DFT results

* O3PbSn [R-3c, rhombohedral], under 6 GPa pressure: WC (remark: doubtful: it includes the strain energy of another functional's geometry) enthalpy relative to the Fd-3m structure -149.8 meV/atom